{"compound": "BaTl4SnPo4", "space_group": "R-3m", "method": "HSE06", "calculated Eg [eV]": 0.81}
{"compound": "Sr2AgNbO6", "space_group": "P2_1/c", "method": "r2SCAN", "calculated Eg [eV]": 0.00}
{"compound": "ScAl2SbTe6", "space_group": "Pm", "method": "r2SCAN+D3", "calculated Eg [eV]": 0.85}
{"compound": "Cr3TeIBr6", "space_group": "P3m1", "method": "HSE06", "calculated Eg [eV]": 2.11}